First-principles data

At the r2SCAN+rVV10 level, AlMe2Cl adsorbed on dried amorphous SiO2, with strained, exposed Si and 1.4 free OH per nm² (associative (non-dissociative) adsorption at 0.69 nm⁻²) (remark: one small patch, and a learned potential made the glass; the surface is metastable, as it has a lower form; at best metastable, as a reacted form is lower in r2SCAN+rVV10) shows a shortest bond from adsorbate Cl to surface Si of 2.19 Å, a shortest bond from adsorbate Al to surface O of 1.82 Å and a largest change in Al-Cl bond length on adsorption of 0.229 Å. According to r2SCAN+rVV10, HfCl4 adsorbed on bare 4H-SiC(11-20) (coverage 0.93 per nm², intact) has a shortest bond from adsorbate Cl to surface Si of 2.21 Å, a shortest bond from adsorbate Hf to surface C of 2.17 Å and a largest change in Hf-Cl bond length on adsorption of 0.286 Å. According to rev-vdW-DF2, SiClI2 on the Si-terminated PtSi(011) surface (axes b < a < c) (remark: a bond is so stretched that an adsorbate may be little more than its pieces) has a shortest bond from adsorbate Cl to surface Si of 2.16 Å, a shortest bond from adsorbate Si to surface Pt of 2.40 Å, a shortest bond from adsorbate I to surface Si of 2.53 Å, a Cl-Si bond length within the adsorbate of 2.71 Å and a Si-I bond length within the adsorbate of 2.92 Å.